Computed values

GdAuIn (P6̄2m, #189), +4.5% shear deformation between [112̄0] and [0001]
functional: CHGNet 0.3.0 (machine-learned potential)
energy relative to the unstrained cell: 2.155 meV/atom
shear stress: 0.639 GPa

ordered Sn₀.₂₅Si₀.₇₅O₂ (Cmmm, #65), +1.2% uniaxial strain parallel to [100]
functional: PET-MAD-S 1.6 (machine-learned potential)
energy relative to the unstrained cell: 1.839 meV/atom
uniaxial stress, positive in tension: 5.534 GPa

YScSi₂O₇ (C2, #5), (010)-plane biaxial strain: +2%
functional: GGA-PBE
energy relative to the unstrained cell: 7.512 meV/atom
mean in-plane stress, positive in tension: 4.861 GPa

TlGaSe2 (I222), +1% uniaxial strain along [010]
functional: PET-OMat-S (machine-learned potential)
energy relative to the unstrained cell: 0.250 meV/atom
uniaxial stress, positive in tension: 0.284 GPa